{"formula": "LiGaSi2O6", "sg": "C2/c", "case": "(001) surface, 5.0 Å film", "xc": "DFT-r2SCAN", "surface energy γ [J/m2]": 1.5}
{"formula": "USiSe (100)", "sg": "I4/mmm, #139", "case": "film thickness 3.9 Å", "xc": "DFT (LDA)", "remark": "doubtful: it includes the strain energy of another functional's geometry", "surface energy γ [J/m2]": 1.4}
{"formula": "Mg3Au2In (101)", "sg": "P4/mmm, #123", "case": "film thickness 9.4 Å", "xc": "r2SCAN+D3(BJ)-ATM", "remark": "doubtful: it includes the strain energy of another functional's geometry", "surface energy γ [J/m2]": 1.1}
{"formula": "Ti2GaN (11-20)", "sg": "R3m, #160", "case": "film thickness 5.9 Å", "xc": "PET-OMat-S (machine-learned potential)", "surface energy γ [J/m2]": 2.0}
{"formula": "BaSrZnAl", "sg": "R3m", "case": "(11-20) surface, 4.5 Å film", "xc": "MACE-MPA-0 (machine-learned potential)", "surface energy γ [J/m2]": 0.5}
{"formula": "YbNiAl (10-10)", "sg": "P-62m, #189", "case": "film thickness 22.8 Å", "xc": "DFT-PBEsol", "surface energy γ [J/m2]": 1.4}
{"formula": "VPt5Ni6 (001)", "sg": "Immm, #71", "case": "film thickness 5.6 Å", "xc": "DFT-r2SCAN", "remark": "doubtful", "surface energy γ [J/m2]": 2.0}
{"formula": "SrPtO3 (11-20)", "sg": "R-3, #148", "case": "film thickness 8.3 Å", "xc": "DFT-r2SCAN", "surface energy γ [J/m2]": 1.1}
{"formula": "LaRhPF (100)", "sg": "P4/nmm, #129", "case": "film thickness 5.8 Å", "xc": "DFT-PBEsol", "surface energy γ [J/m2]": 1.3}
{"formula": "LaPdMnGe2", "sg": "I-4m2", "case": "(100) surface, 4.2 Å film", "xc": "DFT-PBEsol", "surface energy γ [J/m2]": 1.5}
{"formula": "La3Rh2In3 (010)", "sg": "C2/m, #12", "case": "film thickness 4.8 Å", "xc": "HSEsol", "remark": "doubtful: it includes the strain energy of another functional's geometry", "surface energy γ [J/m2]": 1.2}
{"formula": "AgZnGaSe3 (010)", "sg": "Cm, #8", "case": "film thickness 10.0 Å", "xc": "optB86b-vdW", "remark": "doubtful: it includes the strain energy of another functional's geometry", "surface energy γ [J/m2]": 0.4}
{"formula": "InGa3PAs3 (11-20)", "sg": "R3m, #160", "case": "film thickness 10.1 Å", "xc": "DFT-PBEsol", "surface energy γ [J/m2]": 0.6}
{"formula": "VAl12 (001)", "sg": "Im-3, #204", "case": "film thickness 11.3 Å", "xc": "DFT (LDA)", "remark": "doubtful: it includes the strain energy of another functional's geometry", "surface energy γ [J/m2]": 1.3}
{"formula": "BaCuBiTe3 (010)", "sg": "P2_1/m, #11", "case": "film thickness 8.8 Å", "xc": "PET-OMat-S+D3(BJ) (machine-learned potential)", "surface energy γ [J/m2]": 0.5}
{"formula": "Ni3Au2CuSn6", "sg": "P-31m", "case": "(10-10) surface, 6.1 Å film", "xc": "N12", "remark": "doubtful: it includes the strain energy of another functional's geometry", "surface energy γ [J/m2]": 0.9}
{"formula": "AgTaO3", "sg": "P4/mbm", "case": "(100) surface, 5.5 Å film", "xc": "r2SCAN+rVV10", "remark": "doubtful: it includes the strain energy of another functional's geometry", "surface energy γ [J/m2]": 1.2}
{"formula": "Ba2ThAg2Se5 (100)", "sg": "C2/m, #12", "case": "film thickness 6.3 Å", "xc": "r2SCAN+D3(BJ)", "surface energy γ [J/m2]": 0.7}
{"formula": "double perovskite Sc2MnNiO6 (010)", "case": "film thickness 10.7 Å", "xc": "PBEsol+U", "remark": "not the ground state; doubtful: it includes the strain energy of another functional's geometry", "surface energy γ [J/m2]": 1.8}
{"formula": "MgZrO3 (11-20)", "sg": "R-3, #148", "case": "film thickness 5.3 Å", "xc": "DFT-r2SCAN", "surface energy γ [J/m2]": 1.2}
{"formula": "TaW2Mo4 (110)", "sg": "I4mm, #107", "case": "film thickness 11.1 Å", "xc": "vdW-DF2", "remark": "doubtful: it includes the strain energy of another functional's geometry", "surface energy γ [J/m2]": 2.5}
{"formula": "TiNb3C2As2 (11-20)", "sg": "P3m1, #156", "case": "film thickness 4.9 Å", "xc": "r2SCAN+rVV10", "remark": "doubtful: it includes the strain energy of another functional's geometry", "surface energy γ [J/m2]": 2.5}
{"formula": "Cu3Si2 (0001)", "sg": "R-3m, #166", "case": "film thickness 9.8 Å", "xc": "DFT-PBEsol", "surface energy γ [J/m2]": 1.8}
{"formula": "Ta2VSi2", "sg": "P4/mbm", "case": "(100) surface, 9.7 Å film", "xc": "DFT-r2SCAN", "surface energy γ [J/m2]": 2.8}